Task: estimate the r2SCAN+rVV10 result for the band of the Si-O stretch of OH bonded to Si (mixed with the motion of the slab's own bonds; 2 modes per cell) at the reacting site after the step O-H* + HfBr4 → O-HfBr3* + HBr on alpha-cristobalite SiO2 (101) surface carrying 4.9 × 10¹⁴ single silanols/cm² (1.6 nm² cell) (remark: such values missed their lab check in r2SCAN+rVV10; the product may have lower forms).
Answer: harmonic wavenumber of the band's lowest mode 930 cm-1, harmonic wavenumber of the band's highest mode 961 cm-1, harmonic wavenumber (as seen by a field normal to the surface) 945 cm-1 and harmonic wavenumber (as seen by a field parallel to the surface) 954 cm-1

Q: What does r2SCAN+rVV10 give for the band of the Si-H stretch of SiH2 bonded to Cl and Si (2 modes per cell) at the reacting site before the step SiH2Cl* → SiH* + HCl(g) (at two bonded surface atoms (Si-SiH2Cl and Si-H)) on H-terminated Si(110) (apart from the reaction site) (1.3 nm² cell)?
A: The harmonic wavenumber of the band's lowest mode is 2210 cm-1 and the harmonic wavenumber of the band's highest mode is 2242 cm-1.